First-principles data

With HSE06-D3(BJ) on r2SCAN+rVV10 geometries, we obtain for a bilayer of α-In2Se3-type In2S3 (fourfold side up) on α-In2Se3-type In2S3 (fourfold side down) in AbBcA AcBbA stacking (εxx = εyy = +2%, atomic planes listed from the bottom, A/B/C for anions and a/b/c for cations) (remark: not checked against measurements; sensitive to the layer spacing, which this method didn't relax) a ΔE vs. AbBcA BaCcB stacking of 155.26 meV per unit cell.